First-principles data

formula & symmetry & system & theory & remark & calculated band gap [eV] & observed \\
\hline
In2HfSe3 & P21/m & sheet, 2 layers & rVV10 & - & 0.3 & - \\
PbSr2 & Pnma & (001) surface plane, 10.1-Å-thick slab & HSE06 & - & 0.2 & - \\
Ti6CO2 & Pnnm & (001) surface plane, 8.9-Å-thick slab & HSE06 & - & 0.0 & - \\
Ir3Cu2 & R-3m & (10-11) surface, 9.2 Å film & HSE06 & - & 0.0 & - \\
TaV2Co5 & I4/mmm & (100) surface, 9.0 Å film & HSE06 & - & 0.0 & - \\
Cu7Ag3 & P4mm & - & HSE06 & - & 0.0 & - \\
rutile TiO2 & P42/mnm & - & HSE06 & - & 3.4 & band gap 3.1 eV (rutile, nominal reported gap) \\
W3B & Cmcm & - & OFR2 & - & 0.0 & - \\
zircon-type CrEuO4 & - & (110) surface plane, 5.2-Å-thick slab & HISS & - & 0.5 & - \\
MoCu2Se4 & I-42m & ultrathin sheet, 2 layers thick & HSE06 & - & 1.7 & - \\
Ge2Se3 & C2/m & - & HSE06 & - & 0.0 & Ge2Se3 (amorphous): optical gap 1.8 eV \\
NbTa2VC4 & R3m & (11-20) surface plane, 4.6-Å-thick slab & r2SCAN+SOC & - & 0.0 & - \\
RhIr5 & Amm2 & (110) surface plane, 5.8-Å-thick slab & BLYP & - & 0.0 & - \\
Cd4PdZnPt6Y4 & Cm & - & PBEsol & - & 0.0 & - \\
Hg3Pb3SeTe4S & Cm & - & LDA & - & 0.5 & - \\
SnZrS4 & Cm & - & r2SCAN+D3(BJ) & - & 0.4 & - \\
ordered Cd0.6Hg0.4Se0.2Te0.8 & Imm2 & - & r2SCAN+D3(BJ) & - & 0.4 & - \\
B-diniobium pentoxide & - & - & DD-r2SCANH & - & 4.3 & Nb2O5 (amorphous): band gap 3.4 eV \\
Al7Ag2 & P-31m & (11-20) surface plane, 5.1-Å-thick slab & MGGAC & - & 0.0 & - \\
CoPTe & Pmn21 & (100) surface plane, 9.0-Å-thick slab & BEEF-vdW & - & 0.0 & - \\
ordered BaSe0.5Te0.5 & Pmmn & (001) surface plane, 9.6-Å-thick slab & HSEsol & - & 2.1 & - \\
FeTaZr2 & - & slab model of the (110) surface, approximately 9 Å thick, with Co on the outermost Fe sites & HSE06 & - & 0.0 & - \\
RhMnHf2 & - & slab model of the (110) surface, approximately 9 Å thick, with Fe on the outermost Mn sites & PBEsol & - & 0.0 & - \\
CrMnAl & I4mm & (100) surface, 5.7 Å film & PBEsol+DMFT & - & 0.0 & - \\
roterbärite (BiPdCuSe3) & - & (010) surface plane, 7.9-Å-thick slab & HSE06 & - & 0.9 & - \\
BaSrIn & F-43m & (110) surface, 8.6 Å film & HSE03 & - & 0.0 & - \\
BiY2SbO6 & R3 & - & HSE06 & doubtful & 4.6 & - \\
ordered Ba1.5Ca0.5LaNbO6 & Pm & - & BLYP & - & 3.2 & - \\
protactinium(IV) oxide & Fm-3m & (110) surface plane, 7.6-Å-thick slab & HSE06 & - & 0.0 & - \\
Ag3BrI2 & Imm2 & (010) surface, 13.5 Å film & HSEsol & - & 2.6 & - \\
ordered PbSe0.8Te0.2 & I4/mmm & - & HISS & - & 0.7 & - \\
CuPd7As2 & I4/mmm & (100) surface plane, 4.0-Å-thick slab & HSEsol & - & 0.0 & - \\